a free-standing (210) film of 8 cation layers cut from antipolar orthorhombic (Pbca) ZrO2, indexed on a 10.1 × 5.3 × 5.1 Å cell, with 3 H2O taken up on each face per 74 Å² cell by r²SCAN+rVV10 (remark: not checked against measurements) → effective coordination number (ECN) in cation layer 1 from the surface, top and bottom averaged 5.9, effective coordination number (ECN) in cation layer 2 from the surface, top and bottom averaged 6.8, effective coordination number (ECN) in cation layer 3 from the surface, top and bottom averaged 6.8, effective coordination number (ECN) in cation layer 4 from the surface, top and bottom averaged 6.8
the reaction AlH3(N(CH3)3)* → AlH2(N(CH3)3)* + H* on Ir(111) precovered with 3.1 acac per nm², 1.61 nm² cell, acac: acetylacetonate by harmonic transition-state theory on RPBE//rev-vdW-DF2 (remark: a bond is so stretched that an adsorbate may be little more than its pieces; the layer rearranges into a higher form than its reference, and a lower one may exist; an adsorbed state may be short-lived; it may split as it lands; the layer has a lower arrangement that the search missed; the search may have missed a lower arrangement of the layer; may be too fast, as any rise to the separated fragments isn't counted) → log10(kf/s⁻¹) at 200 °C 11.2, log10(kf/s⁻¹) at 300 °C 11.6, log10(kf/s⁻¹) at 400 °C 11.9
a-ZrO2 on a-SiO2, O atom (bonded to 1 Si at 1.61 Å and 1 Zr at 1.94 Å with an angle of 136°; 2.8 Å from the defect's centre; 0.4 Å into the amorphous SiO2 from the interface) at an O vacancy (charge 0; 0.3 Å into the amorphous ZrO2 from the interface) in a stack by HSE (remark: one small model of the interface) → ground-state O partial charge from intrinsic atomic orbitals -0.84 e
4H-SiC, Sc-Be pair (Sc_Si–Be_Si), ground-state configuration in each charge state by DD-r²SCAN (remark: not checked against measurements) → defect relaxation volume for q = 0 7.0 Å³, strain derivative of the formation energy in charge state 0 under tensile biaxial strain in the (001) plane -163 meV/%, lowest slope of formation energy vs. tensile strain among defect orientations, uniaxial stress along [100], charge 0 -139 meV/%, strain sensitivity of the defect formation energy under [100] uniaxial tensile stress, signed maximum over orientations (q = 0) 78 meV/%
α-quartz SiO2 [P3221], S on O's site next to Zr on Si's site, charge +3, spin 1/2, about C1 symmetry, nucleus: O with 2 Si at 1.62 to 1.63 Å, 2.77 Å from the atom with the most spin by HSE → net p-electron spin within the atom's projector augmented-wave sphere 0.028 electrons
polar orthorhombic (Pca21) HfO2 with La on 12.5% of the cation sites and F on 6.25% of the anion sites, stress-free, one quasi-random Hf28La4O60F4 cell, single domain, axis 1 the long one and 3 along the polarization as counted from fluorite by r²SCAN+rVV10 (remark: not checked against measurements) → e33 -1.11 C/m², e31 -1.46 C/m², e32 -1.11 C/m², e15 -0.18 C/m², e24 0.57 C/m²
amorphous gallium-zinc oxide (2:1 Ga:Zn), O atom (bonded to 2 Ga and 2 Zn; 2.72 Å from the defect) at an O vacancy (charge 0; the missing O was bonded to 2 Ga and 1 Zn; nearest metals Ga at 1.5 Å, Ga at 1.5 Å, Zn at 2.3 Å, Ga at 2.9 Å and Ga at 3.3 Å) by LAK on r²SCAN geometries (remark: such values missed their lab check; a learned potential made the glass) → electric quadrupole coupling constant C_Q of the O-17 nucleus 3.40 MHz
amorphous InGaZnO4 quenched at 3 K/ps, O atom (bonded to 2 In and 2 Zn at 1.88 to 2.43 Å), quenched, defect-free, sample ID 6 by r²SCAN (remark: such values missed their lab check; a learned potential made the glass) → electric quadrupole coupling constant C_Q of the O-17 nucleus 4.19 MHz, quadrupolar asymmetry parameter ηQ 0.31
amorphous indium-zinc oxide (1:5 In:Zn), O atom (neighbours Zn at 1.91 Å (which has 4 O), Zn at 1.96 Å (4 O), Zn at 2.01 Å (4 O), Zn at 2.24 Å (4 O)), defect-free, melt-quenched sample 4, broadened by 1 eV, energy scale aligned to the experimental peak of ZnO by LAK with a full core hole on r²SCAN geometries (remark: not checked against measurements; a learned potential made the glass) → O K-edge XANES peak height (absolute cross section, peak 1 of 3) 0.95 Mb, O K-edge absorption cross section at the 2nd of 3 peaks 0.39 Mb, O K-edge NEXAFS cross section at the 3rd of 3 maxima 0.37 Mb
a-SiO2 on a-InGaZnO4, O atom (bonded to 1 S at 1.53 Å and 1 Ga at 1.92 Å with an angle of 131°; bonded to the added S; 3.4 Å into the amorphous InGaZnO4 from the interface) at an O vacancy with added S (charge +6; 2.8 Å into the amorphous InGaZnO4 from the interface) in a stack by HSE (remark: one small model of the interface; includes a wider rearrangement of the stack; an unsure alignment; atoms move off their sites; the passivant doesn't stay bonded at the defect) → ground-state O partial charge from intrinsic atomic orbitals -0.80 e
Si4O5N2/Si(001), Si dangling bond (backed by three Si, a model of the Pb1 centre) with Al in place of the Si near the interface, 1.1 Å deep in Si, measured from interface 2 by HISS (remark: one site in one model; the same calculation in HSE06 missed its lab check) → Et − Ev (+2/0), Si 0.57 eV
bare (-111) surface of monoclinic HfO2, Cl atom (in Cl4Nb; bonded to Nb) of reacted NbCl5 (split into Cl4Nb (on Hf and O) and Cl (on Hf)), coverage 0.76 × 10¹⁴ cm⁻² by HSE06 ΔSCF on r²SCAN+rVV10 geometries (remark: not checked against measurements; other products may be lower) → Cl 2p3/2 core-electron binding-energy shift relative to molecular NbCl5 in the gas phase, Cl bound to Nb, mean over 5 atoms -1.71 eV
In-Ga-Zn oxide (amorphous, 2:3:1 metal atomic ratio), Ga atom (neighbours O at 1.87, 1.88 and 1.93 Å; H at 1.53 Å; nearest metal Ga at 3.02 Å; 1.53 Å from the defect) at an O vacancy with one H 3.0 Å away (charge -1; as H on metal; the missing O was bonded to 2 Ga and 1 Zn; the metals nearest to the vacant site are Zn at 1.8 Å, In at 2.0 Å, In at 2.5 Å, Ga at 3.3 Å and Ga at 3.5 Å) by r²SCAN (remark: such values missed their lab check; a learned potential made the glass; metals trap two of the electrons, and in HSE06 such forms are almost never as stable as charge +1; includes a lasting rearrangement of the glass) → C_Q(⁷¹Ga) -28.8 MHz, quadrupolar asymmetry parameter ηQ 0.64
monoclinic Ga2O3, Ti-Li pair (Ti_Ga–Li_Ga), charge +1, spin 1, on the Ga site with 4 O at a mean 1.84 Å and the Ga site with 6 O at a mean 2.00 Å, about C1 symmetry by r²SCAN on HSE06 geometries → spin population summed over all Ga atoms -0.04 electrons, spin population summed over all Li atoms -0.01 electrons, spin population summed over all O atoms 2.05 electrons, spin population summed over all Ti atoms 0.00 electrons
crystalline InGaZnO4 (R3m) at a substitutional S doping level of 1.4×10²¹/cm³ (O-site fraction 2.78%), Ga and Zn in separate layers, periodic neutral dopants, site beside 1 Ga and 3 Zn, undoped r2SCAN lattice, site symmetry m, no SOC by TASK on r²SCAN geometries (remark: not checked against measurements; another form is close in energy, and other methods may prefer it) → no. of free carriers per dopant (host conduction or valence band) 0.00
F-covered HfN(100) at a coverage of 7.4 F atoms/nm², starting from the clean surface, lateral cell area of 0.81 nm² by RPBE//r²SCAN+rVV10 (remark: r2SCAN+rVV10's magnetism here may be an artefact) → electron work function 5.84 eV, Φ(modified) − Φ(unmodified) 3.62 eV
Ta2C [P-3m1], Sb on C's site by r²SCAN → Bader charge on Sb -0.81 e, local magnetic moment on Sb 0 μ_B, relaxation volume ΔV_rel 21.8 Å³, closest Sb-Ta contact 2.50 Å, closest Sb-C contact 3.15 Å
SiH3 adsorbed on the silicon-terminated (112) face of tetragonal MoSi2 already covered with 5.6 iodine atoms per square nanometer, simulation cell of 1.24 nm² in the surface plane by optB88-vdW//rev-vdW-DF2 (remark: the same calculation in rev-vdW-DF2 missed its lab check on clean surfaces; the surface itself rearranges; the search may have missed a lower arrangement of the layer) → E_form using SiH4 gas and H2 gas as references -0.03 eV, coverage-induced change in adsorption energy from the clean surface (positive if weaker) 0.77 eV
Sr-substituted polar orthorhombic HfO2 with Sr on 3.12% of cation sites, having compensating vacancies on 1.56% and uncompensated vacancies on 1.56% of its O sites, zero pressure, single Hf31SrO62 SQS realization, uniform (no nucleation or domain walls) switching via Pbcm with through-plane O displacement past the cations by HSE06 on r²SCAN+rVV10 geometries → calculated electronic band gap (at the transition state) 2.28 eV
clean α-Al2O3(0001) surface with an adsorbed Nb_2 cluster, best structure from the search, no reaction with the substrate by GGA-PBEsol (remark: the same calculation in r2SCAN+rVV10 missed its lab check) → −E_form per atom of the adsorbed cluster, relative to isolated adatoms (positive = stable) 0.99 eV, E_detach (one atom to an isolated adatom) 1.99 eV, per-atom energy with the bulk metal as zero 3.21 eV
aqueous acid attack by H3O⁺ on cluster-modeled WO3 (WO2(OH)-OWO2OH) with hydrolytic W-O bond rupture, reactants plus 2 explicit H2O, etchant conc. 1 M, hydrolysis route by ωB97M-V/SMD//B3LYP-D4 (remark: this method missed its lab check; rough, as its top isn't a saddle; the metal has fewer neighbors than in many solids, so may react far more easily than its film; the metal may hold too few waters; ωB97M-V's barriers on metals are below measured ones; forms with a further bridge, which can be much lower, were left out) → gas-phase electronic energy component of the Gibbs free energy of activation at 25 °C 47.9 kJ mol⁻¹, continuum solvation contribution to ΔG‡ at 25 °C -12.8 kJ mol⁻¹, ZPE contribution to ΔG‡ at 25 °C -4.5 kJ mol⁻¹, thermal contribution to the activation enthalpy (excluding zero-point energy) at 25 °C 1.7 kJ mol⁻¹, -TΔS term in the Gibbs free energy barrier at 25 °C -5.3 kJ mol⁻¹
bare AlN(11-20), reaction GeH4(g) → GeH3* + H* (dissociative adsorption; GeH3 goes to the N atom and H to the Al atom) at two bonded surface atoms (bare Al and bare N), periodic cell with a 1.07 nm² cross section by r²SCAN+rVV10 (remark: this method missed its lab check on barriers) → transition-state energy above the adsorbed reactants 0.61 eV, ETS relative to the separated reactants -0.02 eV, activation energy of the backward reaction 1.19 eV
clean, distorted cubic TaN(100) surface, surface Ta atom (bonded to 5 N, and to O of the adsorbate; 0.4 Å below the adsorbate-free surface's top heavy atom) beside reacted SiMe3(OMe) (split into C3H9Si (on N) and CH3O (on Ta)), coverage 0.65 × 10¹⁴ cm⁻² by r²SCAN ΔSCF on r²SCAN+rVV10 geometries (remark: its lab check passed, but had no case like this; the thin slab distorts; the surface is metastable, as it has a lower form; the slab is probably too thin, so it may be 0.4 eV off; other products may be lower) → Ta 4f7/2 BE shift from the substrate signal 0.24 eV, Ta 4f7/2 BE shift from the substrate line (initial-state part only) -0.05 eV, final-state (screening) contribution to the Ta 4f7/2 binding energy shift from the substrate line 0.29 eV
beta-Si3N4, Si-C pair (Si_N–C_N), charge +1, spin 1/2, on the N site with 3 Si at a mean 1.73 Å and the N site with 3 Si at a mean 1.73 Å, about C1 symmetry, nucleus: N with 3 Si at 1.70 to 1.76 Å, 2.81 Å from the atom with the most spin by HSE (remark: this charge is never the stable one) → isotropic part of the nitrogen-14 hyperfine tensor 13.2 MHz, ¹⁴N anisotropic hyperfine constant b (A∥ = a + 2b) 5.76 MHz, ¹⁴N quadrupole coupling constant e²qQ/h -1.71 MHz, electric field gradient asymmetry parameter 0.31, Voronoi spin population of the atom 0.102 electrons, atomic s spin population ρs (PAW sphere) 0.006 electrons